Formula  Symmetry  System  Theory  Remark  γ_surf [J m⁻²]
ZnVS3 (010) surface  C222_1, No. 20  -  r2SCAN+rVV10  -  0.2
Ta4Mn5CoAl2  C2/m  (10-1) surface  DFT (r2SCAN)  -  2.7
BaCu2Ni2F12 (310) surface  Pn-3, No. 201  -  r2SCAN+U  may be polar  0.6
LiLa3HfTiO9 (0001) surface  P3c1, No. 158  -  DFT (r2SCAN)  -  0.8
Sc4MnRuIn2  P4/mmm  (112) surface  DFT (r2SCAN)  -  1.2
V2SiO4 (120) surface  Pnma, No. 62  -  r2SCAN+U  may be polar  1.5
SrLa3Y3HfO12  P1  (11-1) surface  DFT (r2SCAN)  -  1.3
CoNiB (011) surface  Ima2, No. 46  -  DFT (r2SCAN)  -  2.6
LiI (210) surface  Fm-3m, No. 225  -  DFT (r2SCAN)  -  0.2
K4CdSbAs (11-20) surface  R3m, No. 160  -  DFT (r2SCAN)  -  0.3
Hf2TaC2N (20-21) surface  P6_3/mmc, No. 194  -  DFT (r2SCAN)  -  2.8
LaNi6Cr7O18  R-3  (3-1-21) surface  DFT (r2SCAN)  -  1.5
α-P3N5 (100) surface  C2/c, No. 15  -  DFT (r2SCAN)  -  0.9
FrCsPtSb2 (010) surface  Cmcm, No. 63  -  r2SCAN+rVV10  -  0.2
Li2HfTeO6 (2-1-16) surface  R3, No. 146  -  r2SCAN+rVV10  -  1.7
Co2Al2Si (10-10) surface  P-3m1, No. 164  spin-paired calculation  DFT (r2SCAN)  -  2.2
Li3CaCuTe3 (0001) surface  R3m, No. 160  -  r2SCAN+rVV10  -  0.3
Rb4KBaMg8Ga8(NO)F48·2H2O  P1  (010) surface  DFT (r2SCAN)  -  0.6
Cr3Mn2 (210) surface  P-42_1m, No. 113  -  r2SCAN+rVV10  -  2.2
Mg2SiO4 (11-20) surface  P-3m1, No. 164  -  DFT (r2SCAN)  -  1.6
NiSe  P4/nmm  (001) surface  r2SCAN+rVV10  -  0.3
LiCa6Ni5N6 (100) surface  Pmmm, No. 47  -  DFT (r2SCAN)  -  1.1
MnFe4Al3 (100) surface  I4/mmm, No. 139  -  DFT (r2SCAN)  -  2.1
Ti2NbV (103) surface  Imm2, No. 44  -  DFT (r2SCAN)  -  2.0